Computed values

Within harmonic transition-state theory on r2SCAN+rVV10//rev-vdW-DF2, CH₃CH₂OH* dissociating to CH₃CH₂O* + H* on Ru(0001) at 3.1 Me-amd/nm² (1.59 nm² cell, Me-amd: N,N'-dimethylacetamidinate) (remark: the same calculation in rev-vdW-DF2 missed its lab check on clean surfaces' barriers) is found to have a log10(kf/s⁻¹) at 200 °C of 7.0, a log10(kf/s⁻¹) at 300 °C of 7.8, a log10(kf/s⁻¹) at 400 °C of 8.4 and a log₁₀(k_−1/s⁻¹), reverse step, per site with θ = 1 for each reacting adsorbate, T = 300 °C of 5.1.